wurtzite AlAs [P63mc] | HSE06+D3 | net moment: 0.00 μB per atom
SnSb3 [R-3m] | r2SCAN+rVV10 | net moment: 0.00 μB per atom
As1 Ga1 O2 [P6₃/mmc, No. 194] | DFT (r2SCAN) | net moment: 0.00 μB per atom
Bi1 Se2 Y3 [P3̄m1, No. 164] | DFT (r2SCAN) | net moment: 0.00 μB per atom
Eu1 In1 Y1 [P6₃/mmc, No. 194] | DFT (r2SCAN) | net moment: 2.39 μB per atom
O1 Se1 Zn2 [I4̄2d, No. 122] | DFT (r2SCAN) | net moment: 0.00 μB per atom
Hf16 O48 Ti1 Zn15 [P1, No. 1] | DFT (r2SCAN) (remark: the magnetic order is undecided) | net moment: 0.03 μB per atom
InP3O9 [Cc] | hybrid DFT (HSE06) | net moment: 0.00 μB per atom